Relaxed structures from a DFT study of the reaction N-WCl4* + N2H4 → N-WCl3(NHNH2)* + HCl (co-reactant's ligand exchange; following N-H* + WCl5 → N-WCl4* + HCl; the grafted W is bonded to one N of the surface; one surface proton has also moved) on β-Si3N4(0001) with 6.0 NH2 and 6.0 NH per nm²

They can include metastable forms and reference structures, such as a clean host or a free molecule. Learned potentials proposed many of the starting structures, and made any amorphous part.

A slab (Cl3H47N71Si45W, net moment 1 μB), relaxed in r2SCAN+rVV10 with the first 60 atoms held:
167
Lattice="13.1581 0 0 -6.5791 11.3953 0 0 0 27.5" pbc="T T F"
H 10.907 0.976 6
H 6.859 1.361 6
H 1.971 1.461 6
H 4.328 4.775 6
H 0.28 5.159 6
H 8.55 5.26 6
H -2.251 8.573 6
H 6.859 8.958 6
H 1.971 9.058 6
H 4.546 1.866 6.36
H -0.657 2.727 6.36
H 9.269 3.005 6.359
H -2.033 5.664 6.36
H 5.922 6.525 6.36
H 2.689 6.803 6.359
H 4.546 9.463 6.36
H -0.657 10.323 6.36
H -3.89 10.602 6.359
N 8.772 0 7.197
Si 10.487 0.212 7.197
Si 7.731 1.379 7.197
Si 1.52 2.207 7.197
N -0.203 2.392 7.197
N 4.609 2.426 7.197
N 8.752 2.779 7.197
N 2.193 3.798 7.197
Si 3.908 4.011 7.197
Si 1.152 5.177 7.197
Si 8.099 6.006 7.197
N -1.97 6.225 7.197
N 6.376 6.191 7.197
N 2.173 6.577 7.197
N -4.386 7.597 7.197
Si -2.672 7.809 7.197
Si 7.731 8.975 7.197
Si 1.52 9.804 7.197
N -0.203 9.989 7.197
N 4.609 10.023 7.197
N -4.406 10.375 7.197
N 4.386 0 8.649
N 10.985 1.02 8.649
N 1.97 1.372 8.649
N 6.783 1.406 8.649
Si 5.059 1.591 8.649
Si -1.152 2.42 8.649
Si 9.251 3.586 8.649
N -2.193 3.799 8.649
N 4.406 4.818 8.649
N 0.203 5.205 8.649
N 8.549 5.171 8.649
Si -1.52 5.389 8.649
Si 5.427 6.218 8.649
Si 2.672 7.384 8.649
N 4.386 7.597 8.649
N -2.173 8.617 8.649
N 1.97 8.969 8.649
N 6.782 9.003 8.649
Si 5.059 9.188 8.649
Si -1.152 10.017 8.649
Si -3.908 11.183 8.649
Si 10.494 0.201 10.108
Si 7.738 1.392 10.108
Si 1.503 2.205 10.101
N -0.22 2.396 10.096
N 4.621 2.417 10.097
N 8.761 2.792 10.093
N 2.19 3.798 10.126
Si 3.913 3.997 10.099
Si 1.155 5.18 10.098
Si 8.09 6.008 10.102
N -1.962 6.215 10.091
N 6.362 6.187 10.092
N 2.19 6.58 10.102
N -4.387 7.599 10.124
Si -2.668 7.801 10.104
Si 7.739 8.99 10.104
Si 1.502 9.81 10.097
N -0.219 9.987 10.095
N 4.615 10.006 10.099
N -4.398 10.392 10.094
N 2.193 11.392 10.126
Si 2.704 7.431 11.508
N 4.387 0.006 11.645
N 10.991 0.995 11.561
N 1.958 1.383 11.552
N 6.802 1.421 11.56
Si 5.089 1.587 11.56
Si -1.171 2.403 11.558
Si 9.24 3.601 11.559
N 10.962 3.798 11.643
N 4.387 4.822 11.554
N 0.211 5.237 11.554
N 8.534 5.18 11.554
Si -1.523 5.387 11.554
Si 5.432 6.203 11.555
N 4.401 7.6 11.649
N -2.172 8.602 11.555
N 1.943 8.963 11.555
N 6.803 9.024 11.56
Si 5.089 9.2 11.568
Si -1.17 10.007 11.555
Si -3.909 11.203 11.556
N -0.143 2.438 12.921
N 4.576 2.46 12.94
N 8.737 2.737 12.935
N 6.427 6.217 12.938
N -2.019 6.255 12.934
N -0.156 10.014 12.925
N 4.55 10.052 12.943
N -4.404 10.336 12.938
Si 1.543 2.208 13.017
Si 3.912 4.019 13.017
Si 1.09 5.096 13.022
Si 8.126 6.009 13.026
N 2.194 6.55 13.002
Si -2.678 7.833 13.031
Si 7.733 8.97 13.032
Si 1.534 9.832 13.013
Si 10.478 0.241 13.051
Si 7.719 1.372 13.05
N 2.201 3.811 13.149
N 8.771 0.007 13.158
N -4.383 7.602 13.17
H 3.052 6.28 13.535
H 4.18 1.832 13.639
H 9.466 2.729 13.648
H -2.435 5.626 13.622
H 6.088 6.904 13.613
H 1.795 7.292 13.629
H -3.658 10.31 13.633
H -0.537 3.005 13.668
H 4.302 9.433 13.708
H -0.573 10.535 13.688
N 10.92 1.142 14.43
N 2.11 1.409 14.431
N 4.268 4.995 14.38
N 0.144 5.142 14.433
N 8.689 5.187 14.429
N -2.246 8.72 14.439
N 1.893 8.872 14.394
N 6.754 8.898 14.433
N 6.821 1.386 14.497
H -0.555 5.868 14.504
H 1.801 0.463 14.597
H 11.897 1.303 14.618
H 8.356 4.253 14.617
H 5.209 5.302 14.569
H 6.07 2.037 14.651
H -1.277 8.84 14.701
H 6.085 9.614 14.665
H 6.808 0.609 15.142
H 3.743 4.86 15.232
H 10.39 0.994 15.291
H 2.083 1.959 15.278
H 0.656 5.079 15.305
H 8.719 5.741 15.273
H -2.79 8.499 15.262
H 7.121 8.453 15.259
W 2.107 8.86 16.156
Cl 4.196 7.765 16.377
H 8.397 0.507 16.663
Cl 0.138 10.066 16.759
H 4.125 10.317 16.842
N 3.12 10.414 16.751
N 9.371 0.397 16.929
Cl 1.103 6.953 17.137
H 9.408 0.606 17.925

A slab (Cl3H47N71Si45W, net moment 1 μB), relaxed in r2SCAN+rVV10 with the first 60 atoms held:
167
Lattice="13.1581 0 0 -6.5791 11.3953 0 0 0 27.5" pbc="T T F"
H 10.907 0.976 6
H 6.859 1.361 6
H 1.971 1.461 6
H 4.328 4.775 6
H 0.28 5.159 6
H 8.55 5.26 6
H -2.251 8.573 6
H 6.859 8.958 6
H 1.971 9.058 6
H 4.546 1.866 6.36
H -0.657 2.727 6.36
H 9.269 3.005 6.359
H -2.033 5.664 6.36
H 5.922 6.525 6.36
H 2.689 6.803 6.359
H 4.546 9.463 6.36
H -0.657 10.323 6.36
H -3.89 10.602 6.359
N 8.772 0 7.197
Si 10.487 0.212 7.197
Si 7.731 1.379 7.197
Si 1.52 2.207 7.197
N -0.203 2.392 7.197
N 4.609 2.426 7.197
N 8.752 2.779 7.197
N 2.193 3.798 7.197
Si 3.908 4.011 7.197
Si 1.152 5.177 7.197
Si 8.099 6.006 7.197
N -1.97 6.225 7.197
N 6.376 6.191 7.197
N 2.173 6.577 7.197
N -4.386 7.597 7.197
Si -2.672 7.809 7.197
Si 7.731 8.975 7.197
Si 1.52 9.804 7.197
N -0.203 9.989 7.197
N 4.609 10.023 7.197
N -4.406 10.375 7.197
N 4.386 0 8.649
N 10.985 1.02 8.649
N 1.97 1.372 8.649
N 6.783 1.406 8.649
Si 5.059 1.591 8.649
Si -1.152 2.42 8.649
Si 9.251 3.586 8.649
N -2.193 3.799 8.649
N 4.406 4.818 8.649
N 0.203 5.205 8.649
N 8.549 5.171 8.649
Si -1.52 5.389 8.649
Si 5.427 6.218 8.649
Si 2.672 7.384 8.649
N 4.386 7.597 8.649
N -2.173 8.617 8.649
N 1.97 8.969 8.649
N 6.782 9.003 8.649
Si 5.059 9.188 8.649
Si -1.152 10.017 8.649
Si -3.908 11.183 8.649
Si 10.493 0.202 10.104
Si 7.738 1.391 10.107
Si 1.504 2.205 10.101
N -0.219 2.399 10.095
N 4.619 2.416 10.096
N 8.763 2.79 10.094
N 2.189 3.799 10.126
Si 3.911 3.997 10.097
Si 1.154 5.181 10.1
Si 8.091 6.007 10.102
N -1.959 6.216 10.093
N 6.363 6.186 10.09
N 2.189 6.582 10.102
N -4.386 7.598 10.123
Si -2.667 7.802 10.102
Si 7.74 8.989 10.104
Si 1.499 9.808 10.101
N -0.221 9.988 10.096
N 4.613 10.007 10.098
N -4.401 10.393 10.095
N 2.193 11.391 10.129
N 4.387 4.818 11.55
Si 2.705 7.432 11.508
N 4.382 0.004 11.644
N 10.993 1.002 11.555
N 1.954 1.383 11.555
N 6.798 1.421 11.558
Si 5.083 1.584 11.557
Si -1.166 2.411 11.556
Si 9.245 3.6 11.56
N -2.191 3.804 11.646
N 0.215 5.242 11.561
N 8.537 5.176 11.552
Si -1.52 5.396 11.56
Si 5.431 6.2 11.552
N 4.401 7.597 11.643
N -2.173 8.605 11.551
N 1.937 8.96 11.565
N 6.799 9.019 11.557
Si 5.088 9.195 11.562
Si -1.17 10.009 11.56
Si -3.916 11.201 11.561
N -0.146 2.444 12.926
N 4.577 2.456 12.936
N 8.753 2.726 12.936
N 6.429 6.213 12.931
N -2.013 6.268 12.94
N -0.164 10.027 12.937
N 4.552 10.051 12.935
N -4.419 10.337 12.944
Si 10.475 0.235 13.028
Si 7.714 1.37 13.043
Si 1.544 2.211 13.021
Si 3.916 4.014 13.015
Si 1.098 5.104 13.03
Si 8.126 6.008 13.021
N 2.212 6.546 13.002
Si -2.688 7.842 13.025
Si 7.72 8.967 13.032
Si 1.522 9.831 13.026
N 8.773 0.005 13.16
N 2.204 3.813 13.151
N 8.768 7.602 13.163
H 3.077 6.264 13.519
H 4.208 1.828 13.648
H 9.488 2.705 13.642
H -2.416 5.639 13.636
H 6.094 6.9 13.608
H 1.845 7.291 13.642
H -3.665 10.292 13.631
H -0.516 10.67 13.647
H -0.53 3.029 13.664
H 4.306 9.442 13.709
N 10.928 1.137 14.423
N 6.737 1.295 14.447
N 2.106 1.413 14.435
N 4.297 4.989 14.368
N 8.691 5.187 14.425
N -2.281 8.766 14.416
N 1.937 8.877 14.403
N 6.728 8.865 14.433
N 0.169 5.158 14.453
H 5.247 5.27 14.55
H 1.806 0.464 14.603
H 11.919 1.283 14.557
H 6.101 2.06 14.613
H 8.371 4.246 14.601
H -0.506 5.903 14.558
H -1.302 8.891 14.632
H 6.091 9.604 14.69
H 3.758 4.905 15.218
H 10.532 0.74 15.266
H 7.232 1.045 15.305
H 2.093 1.964 15.282
H 0.701 5.064 15.311
H 8.707 5.735 15.273
H -2.755 8.457 15.255
H 7.172 8.486 15.257
W 1.955 8.796 16.177
Cl -0.115 7.8 16.742
Cl 4.037 9.825 16.686
Cl 2.951 6.732 16.833
N 1.107 10.393 16.899
H 9.158 0.295 16.996
N 8.146 0.341 17.075
H 0.107 10.375 17.062
H 7.966 0.604 18.043

A slab (Cl3H47N71Si45W, net moment 1 μB), relaxed in r2SCAN+rVV10 with the first 60 atoms held:
167
Lattice="13.1581 0 0 -6.5791 11.3953 0 0 0 27.5" pbc="T T F"
H 10.907 0.976 6
H 6.859 1.361 6
H 1.971 1.461 6
H 4.328 4.775 6
H 0.28 5.159 6
H 8.55 5.26 6
H -2.251 8.573 6
H 6.859 8.958 6
H 1.971 9.058 6
H 4.546 1.866 6.36
H -0.657 2.727 6.36
H 9.269 3.005 6.359
H -2.033 5.664 6.36
H 5.922 6.525 6.36
H 2.689 6.803 6.359
H 4.546 9.463 6.36
H -0.657 10.323 6.36
H -3.89 10.602 6.359
N 8.772 0 7.197
Si 10.487 0.212 7.197
Si 7.731 1.379 7.197
Si 1.52 2.207 7.197
N -0.203 2.392 7.197
N 4.609 2.426 7.197
N 8.752 2.779 7.197
N 2.193 3.798 7.197
Si 3.908 4.011 7.197
Si 1.152 5.177 7.197
Si 8.099 6.006 7.197
N -1.97 6.225 7.197
N 6.376 6.191 7.197
N 2.173 6.577 7.197
N -4.386 7.597 7.197
Si -2.672 7.809 7.197
Si 7.731 8.975 7.197
Si 1.52 9.804 7.197
N -0.203 9.989 7.197
N 4.609 10.023 7.197
N -4.406 10.375 7.197
N 4.386 0 8.649
N 10.985 1.02 8.649
N 1.97 1.372 8.649
N 6.783 1.406 8.649
Si 5.059 1.591 8.649
Si -1.152 2.42 8.649
Si 9.251 3.586 8.649
N -2.193 3.799 8.649
N 4.406 4.818 8.649
N 0.203 5.205 8.649
N 8.549 5.171 8.649
Si -1.52 5.389 8.649
Si 5.427 6.218 8.649
Si 2.672 7.384 8.649
N 4.386 7.597 8.649
N -2.173 8.617 8.649
N 1.97 8.969 8.649
N 6.782 9.003 8.649
Si 5.059 9.188 8.649
Si -1.152 10.017 8.649
Si -3.908 11.183 8.649
Si 10.492 0.201 10.105
Si 7.738 1.391 10.105
Si 1.504 2.205 10.101
N -0.219 2.397 10.095
N 4.619 2.418 10.097
N 8.763 2.79 10.093
N 2.19 3.798 10.122
Si 3.911 3.998 10.099
Si 1.156 5.18 10.096
Si 8.091 6.007 10.102
N -1.961 6.215 10.092
N 6.363 6.185 10.092
N 2.191 6.581 10.103
N -4.386 7.598 10.122
Si -2.667 7.801 10.103
Si 7.741 8.989 10.103
Si 1.5 9.809 10.1
N -0.221 9.988 10.095
N 4.614 10.006 10.1
N -4.399 10.392 10.095
N 2.192 11.391 10.124
Si 2.705 7.432 11.51
N 4.385 0.008 11.648
N 10.988 1.002 11.555
N 1.957 1.383 11.553
N 6.798 1.421 11.554
Si 5.084 1.59 11.56
Si -1.167 2.406 11.557
Si 9.244 3.599 11.56
N -2.192 3.8 11.648
N 4.382 4.823 11.552
N 0.213 5.237 11.552
N 8.54 5.176 11.552
Si -1.521 5.391 11.557
Si 5.433 6.2 11.556
N -2.172 8.604 11.552
N 1.94 8.961 11.562
N 6.802 9.015 11.557
Si 5.091 9.197 11.566
Si -1.17 10.009 11.557
Si -3.912 11.202 11.56
N 4.402 7.598 11.652
N -0.148 2.425 12.927
N 4.587 2.47 12.942
N 8.743 2.731 12.939
N 6.431 6.204 12.936
N -1.998 6.265 12.94
N -0.165 10.015 12.933
N 4.563 10.058 12.938
N -4.413 10.335 12.943
Si 10.475 0.237 13.033
Si 7.714 1.368 13.035
Si 1.543 2.207 13.019
Si 3.91 4.023 13.021
Si 1.09 5.098 13.019
Si 8.131 6.005 13.022
N 2.193 6.554 13.006
Si -2.675 7.836 13.029
Si 7.731 8.962 13.027
Si 1.522 9.83 13.021
N 8.771 0.004 13.143
N 2.198 3.812 13.139
N -4.379 7.597 13.161
H 3.051 6.277 13.538
H 9.481 2.704 13.642
H -2.392 5.637 13.641
H 6.099 6.892 13.613
H 1.81 7.301 13.631
H -3.661 10.298 13.633
H -0.525 10.648 13.646
H 4.222 1.841 13.656
H -0.543 2.99 13.674
H 4.345 9.458 13.728
N 10.893 1.138 14.437
N 6.737 1.271 14.436
N 2.114 1.418 14.433
N 4.254 5 14.388
N 0.165 5.121 14.446
N 8.698 5.188 14.427
N -2.261 8.743 14.43
N 1.918 8.911 14.417
N 6.745 8.853 14.43
H 1.814 0.472 14.614
H 11.878 1.251 14.631
H 8.381 4.249 14.614
H 5.208 5.251 14.596
H -0.476 5.881 14.622
H 6.111 2.023 14.674
H -1.287 8.879 14.659
H 6.107 9.588 14.693
H 3.674 4.902 15.218
H 7.156 0.849 15.256
H 10.426 0.791 15.268
H 2.121 1.975 15.276
H 0.717 4.915 15.269
H 8.738 5.741 15.271
H -2.761 8.468 15.265
H 7.203 8.487 15.253
W 2.098 8.802 16.176
Cl 4.273 9.672 16.526
N 2.965 7.097 16.609
H 3.976 7.055 16.57
N 2.464 5.773 16.865
Cl 0.069 7.787 16.87
H 1.458 5.898 16.97
Cl 1.299 10.796 17.165
H 2.783 5.509 17.797

A slab (Cl3H47N71Si45W, net moment 1 μB), relaxed in r2SCAN+rVV10 with the first 60 atoms held:
167
Lattice="13.1581 0 0 -6.5791 11.3953 0 0 0 27.5" pbc="T T F"
H 10.907 0.976 6
H 6.859 1.361 6
H 1.971 1.461 6
H 4.328 4.775 6
H 0.28 5.159 6
H 8.55 5.26 6
H -2.251 8.573 6
H 6.859 8.958 6
H 1.971 9.058 6
H 4.546 1.866 6.36
H -0.657 2.727 6.36
H 9.268 3.005 6.359
H -2.033 5.664 6.36
H 5.922 6.525 6.36
H 2.69 6.803 6.359
H 4.546 9.463 6.36
H -0.657 10.323 6.36
H -3.89 10.602 6.359
N 8.772 0 7.197
Si 10.487 0.212 7.197
Si 7.731 1.378 7.197
Si 1.52 2.207 7.197
N -0.203 2.392 7.197
N 4.609 2.426 7.197
N 8.752 2.779 7.197
N 2.193 3.798 7.197
Si 3.908 4.011 7.197
Si 1.152 5.177 7.197
Si 8.099 6.006 7.197
N -1.97 6.225 7.197
N 6.376 6.19 7.197
N 2.173 6.577 7.197
N -4.386 7.597 7.197
Si -2.672 7.809 7.197
Si 7.731 8.975 7.197
Si 1.52 9.804 7.197
N -0.203 9.989 7.197
N 4.609 10.023 7.197
N -4.406 10.375 7.197
N 4.386 0 8.649
N 10.985 1.02 8.649
N 1.97 1.372 8.649
N 6.782 1.406 8.649
Si 5.059 1.591 8.649
Si -1.152 2.42 8.649
Si 9.251 3.586 8.649
N -2.193 3.798 8.649
N 4.406 4.818 8.649
N 0.203 5.205 8.649
N 8.549 5.171 8.649
Si -1.52 5.39 8.649
Si 5.427 6.218 8.649
Si 2.672 7.384 8.649
N 4.386 7.597 8.649
N -2.173 8.617 8.649
N 1.97 8.969 8.649
N 6.782 9.003 8.649
Si 5.059 9.188 8.649
Si -1.152 10.017 8.649
Si -3.908 11.183 8.649
Si 10.492 0.202 10.104
Si 7.738 1.391 10.107
Si 1.504 2.205 10.102
N -0.219 2.399 10.095
N 4.618 2.416 10.096
N 8.763 2.79 10.094
N 2.189 3.799 10.126
Si 3.911 3.997 10.098
Si 1.154 5.181 10.1
Si 8.091 6.007 10.102
N -1.96 6.216 10.093
N 6.363 6.186 10.091
N 2.189 6.581 10.102
N -4.386 7.599 10.124
Si -2.667 7.802 10.103
Si 7.739 8.989 10.104
Si 1.499 9.808 10.101
N -0.221 9.988 10.097
N 4.613 10.007 10.098
N -4.401 10.393 10.095
N 2.193 11.391 10.129
Si 2.705 7.432 11.509
N 4.382 0.004 11.645
N 10.992 1.002 11.554
N 1.954 1.383 11.555
N 6.798 1.42 11.558
Si 5.083 1.584 11.557
Si -1.167 2.411 11.557
Si 9.245 3.6 11.56
N -2.192 3.804 11.647
N 4.387 4.818 11.55
N 0.215 5.242 11.562
N 8.536 5.176 11.552
Si -1.52 5.395 11.56
Si 5.431 6.2 11.553
N 4.401 7.598 11.644
N -2.173 8.605 11.552
N 1.937 8.96 11.565
N 6.799 9.019 11.557
Si 5.088 9.196 11.563
Si -1.17 10.009 11.56
Si -3.916 11.201 11.561
N -0.146 2.442 12.926
N 4.577 2.456 12.936
N 8.752 2.726 12.936
N 6.429 6.214 12.932
N -2.014 6.267 12.941
N -0.165 10.026 12.938
N 4.553 10.052 12.935
N -4.419 10.337 12.944
Si 10.475 0.236 13.028
Si 7.713 1.371 13.042
Si 1.544 2.21 13.022
Si 3.916 4.014 13.015
Si 1.098 5.103 13.03
Si 8.126 6.008 13.021
N 2.212 6.546 13.002
Si -2.688 7.841 13.025
Si 7.721 8.967 13.032
Si 1.522 9.832 13.026
N 8.773 0.006 13.16
N 2.204 3.813 13.152
N 8.767 7.601 13.164
H 3.077 6.263 13.518
H 4.207 1.828 13.648
H 9.489 2.705 13.641
H -2.417 5.639 13.636
H 6.094 6.903 13.607
H 1.845 7.29 13.643
H -3.665 10.293 13.632
H -0.516 10.669 13.648
H -0.534 3.02 13.668
H 4.311 9.444 13.712
N 10.924 1.139 14.423
N 6.738 1.294 14.448
N 2.105 1.413 14.436
N 4.297 4.988 14.367
N 8.69 5.187 14.425
N -2.28 8.765 14.416
N 1.936 8.878 14.404
N 6.727 8.868 14.433
N 0.169 5.161 14.454
H 5.248 5.271 14.547
H 1.805 0.465 14.607
H 11.914 1.271 14.575
H 6.103 2.06 14.616
H 8.37 4.246 14.602
H -0.509 5.903 14.555
H -1.302 8.891 14.633
H 6.093 9.609 14.688
H 3.761 4.905 15.219
H 10.505 0.757 15.263
H 7.239 1.048 15.304
H 2.094 1.966 15.282
H 0.701 5.07 15.312
H 8.708 5.735 15.273
H -2.756 8.459 15.255
H 7.163 8.482 15.258
W 1.957 8.796 16.178
Cl -0.117 7.812 16.748
Cl 4.045 9.81 16.685
Cl 2.94 6.724 16.83
N 1.121 10.399 16.898
H 9.183 0.288 17.01
N 8.169 0.344 17.075
H 0.12 10.388 17.063
H 7.979 0.612 18.04

A slab (Cl3H47N71Si45W, net moment 1 μB), relaxed in r2SCAN+rVV10 with the first 60 atoms held:
167
Lattice="13.1581 0 0 -6.5791 11.3953 0 0 0 27.5" pbc="T T F"
H 10.907 0.976 6
H 6.859 1.361 6
H 1.971 1.461 6
H 4.328 4.775 6
H 0.28 5.159 6
H 8.55 5.26 6
H -2.251 8.573 6
H 6.859 8.958 6
H 1.971 9.058 6
H 4.546 1.866 6.36
H -0.657 2.727 6.36
H 9.269 3.005 6.359
H -2.033 5.664 6.36
H 5.922 6.525 6.36
H 2.689 6.803 6.359
H 4.546 9.463 6.36
H -0.657 10.323 6.36
H -3.89 10.602 6.359
N 8.772 0 7.197
Si 10.487 0.212 7.197
Si 7.731 1.379 7.197
Si 1.52 2.207 7.197
N -0.203 2.392 7.197
N 4.609 2.426 7.197
N 8.752 2.779 7.197
N 2.193 3.798 7.197
Si 3.908 4.011 7.197
Si 1.152 5.177 7.197
Si 8.099 6.006 7.197
N -1.97 6.225 7.197
N 6.376 6.191 7.197
N 2.173 6.577 7.197
N -4.386 7.597 7.197
Si -2.672 7.809 7.197
Si 7.731 8.975 7.197
Si 1.52 9.804 7.197
N -0.203 9.989 7.197
N 4.609 10.023 7.197
N -4.406 10.375 7.197
N 4.386 0 8.649
N 10.985 1.02 8.649
N 1.97 1.372 8.649
N 6.783 1.406 8.649
Si 5.059 1.591 8.649
Si -1.152 2.42 8.649
Si 9.251 3.586 8.649
N -2.193 3.799 8.649
N 4.406 4.818 8.649
N 0.203 5.205 8.649
N 8.549 5.171 8.649
Si -1.52 5.389 8.649
Si 5.427 6.218 8.649
Si 2.672 7.384 8.649
N 4.386 7.597 8.649
N -2.173 8.617 8.649
N 1.97 8.969 8.649
N 6.782 9.003 8.649
Si 5.059 9.188 8.649
Si -1.152 10.017 8.649
Si -3.908 11.183 8.649
Si 10.493 0.201 10.105
Si 7.739 1.391 10.105
Si 1.504 2.206 10.101
N -0.219 2.399 10.096
N 4.619 2.417 10.097
N 8.762 2.791 10.094
N 2.189 3.799 10.126
Si 3.911 3.998 10.099
Si 1.153 5.18 10.099
Si 8.09 6.008 10.102
N -1.962 6.214 10.091
N 6.362 6.186 10.092
N 2.19 6.58 10.102
N -4.386 7.599 10.124
Si -2.667 7.802 10.104
Si 7.741 8.99 10.104
Si 1.5 9.81 10.096
N -0.221 9.987 10.096
N 4.615 10.006 10.098
N -4.398 10.393 10.095
N 2.193 11.391 10.122
Si 2.707 7.433 11.506
N 4.387 0.004 11.645
N 10.993 0.999 11.557
N 1.957 1.385 11.554
N 6.799 1.422 11.554
Si 5.086 1.586 11.558
Si -1.169 2.407 11.558
Si 9.24 3.601 11.561
N 10.962 3.799 11.646
N 4.385 4.82 11.553
N 0.211 5.241 11.56
N 8.532 5.178 11.554
Si -1.524 5.39 11.556
Si 5.431 6.201 11.554
N 4.403 7.599 11.644
N -2.169 8.6 11.556
N 1.941 8.959 11.554
N 6.803 9.022 11.559
Si 5.092 9.197 11.564
Si -1.168 10.005 11.562
Si -3.91 11.204 11.558
N -0.147 2.438 12.926
N 4.587 2.461 12.939
N 8.741 2.735 12.941
N 6.422 6.216 12.939
N -2.028 6.253 12.937
N -0.16 10.01 12.936
N 4.553 10.05 12.937
N -4.41 10.34 12.938
Si 10.476 0.234 13.033
Si 7.716 1.369 13.037
Si 1.543 2.208 13.022
Si 3.915 4.014 13.017
Si 1.095 5.1 13.026
Si 8.12 6.012 13.023
N 2.205 6.555 13.007
Si -2.684 7.835 13.032
Si 7.728 8.973 13.035
Si 1.53 9.833 13.009
N 8.772 0.009 13.13
N 2.202 3.812 13.147
N -4.389 7.602 13.166
H 3.065 6.283 13.537
H 9.479 2.705 13.644
H -2.47 5.624 13.611
H 6.084 6.906 13.612
H 1.806 7.287 13.632
H -3.664 10.312 13.634
H 4.232 1.833 13.658
H -0.542 2.994 13.681
H 4.308 9.433 13.707
H -0.518 10.633 13.659
N 10.903 1.124 14.437
N 6.75 1.267 14.445
N 2.104 1.413 14.437
N 4.27 4.984 14.379
N 0.159 5.181 14.444
N 8.691 5.191 14.426
H -0.589 5.862 14.441
N -2.269 8.725 14.436
N 1.957 8.95 14.42
N 6.753 8.897 14.436
H 1.795 0.468 14.612
H 11.887 1.254 14.622
H 8.37 4.25 14.6
H 5.202 5.312 14.572
H 6.129 2.014 14.708
H -1.318 8.949 14.69
H 6.088 9.608 14.69
H 7.14 0.793 15.249
H 3.724 4.89 15.223
H 10.439 0.783 15.274
H 2.089 1.968 15.281
H 0.687 5.234 15.31
H 8.69 5.74 15.274
H 7.116 8.433 15.254
H -2.818 8.537 15.262
W 2.094 8.787 16.181
Cl 4.19 7.659 16.311
N 1.204 7.016 16.75
H 0.187 7.103 16.747
Cl -0.008 9.806 16.758
Cl 3.13 10.679 17.165
N 1.646 7.58 18.02
H 2.306 6.958 18.469
H 0.885 7.845 18.632
